CuNiFe4O8 [C2/m], (100) surface plane, top layer a half layer of Fe2O2, then O, from the bulk band edges by r2SCAN+U => electron affinity 6.4 eV
c-boron arsenide, silicon-vacancy pair (SiAs–VAs) by HSE06 (remark: Si_As–v_As(-2) can rearrange into a lower defect; another spin is within 0.1 eV) => net spin moment (charge -2) 0 μB